crystal  space group  case  theory  remark  E_surf [J/m²]
BaAuGa₂ (112̄0)  R3̄m  4.4 Å thick film  TM  doubtful: it includes the strain energy of another functional's geometry  0.89
MgLaNi2As2  P-3m1  (11-20) surface, 8.2 Å film  WC  doubtful: it includes the strain energy of another functional's geometry  1.14
CaLa₄Ag₅ (1 1 0)  P4/mmm  10.5 Å thick film  HISS  doubtful: it includes the strain energy of another functional's geometry  0.76
ScHfP₂ (1 1 0)  I4₁/amd  3.7 Å thick film  r2SCAN+SOC  -  1.51